DFT results

formula	symmetry	case	functional	result
CaZn	P4/mmm, #123	in the EuZn lattice	HISS	electronic density of states near the Fermi level (within about 0.4 eV) 0.580 states/eV per atom; maximum zone-centre vibrational frequency of the computational cell 155.4 1/cm
Ni₃Pb	I4/mmm, #139	-	AM05	electronic density of states near the Fermi level (within about 0.4 eV) 0.948 states/eV per atom
hcp Al	-	-	WC	electronic density of states near the Fermi level (within about 0.4 eV) 0.420 states/eV per atom
Nb₄VGe	Amm2, #38	-	DFT-r2SCAN	electronic density of states near the Fermi level (within about 0.4 eV) 0.903 states/eV per atom; maximum zone-centre vibrational frequency of the computational cell 260.9 1/cm